First-principles data

## 3R-MoS2 (R3m), Ru on the Mo site (Ru_{Mo})
DD-RSH-CAM results
distance from the Ru atom to its nearest neighbour, S (charge 0): 2.30 Å
displacement of the Ru atom from the lattice site (charge 0): 0.26 Å
distance from the Ru atom to its nearest neighbour, S (charge -1): 2.31 Å
displacement of the Ru atom from the lattice site (charge -1): 0.27 Å